Computed values

Formula	Space group	Functional	Average distance from La to its 20 nearest neighbors [Å]	Average distance from Y to its 20 nearest neighbors [Å]
LaY2Fe3Si6	C2/m	r²SCAN	3.413	3.406